We ran RPBE//rev-vdW-DF2 on the reaction Si(CH3)3(N(CH3)2)* → Si(CH3)2(N(CH3)2)* + CH3* on Mo(110) (remark: the reactant is unbound in this method, so this means little) and found that its energy barrier for the surface reaction from the adsorbed initial state is 0.82 eV.